Simulation summary

Within PBE, AgLaSTe in P21/c is found to have a shortest center-to-vertex distance in the La coordination polyhedron of 2.951 Å and a distance from La to its farthest first-shell neighbor of 3.019 Å.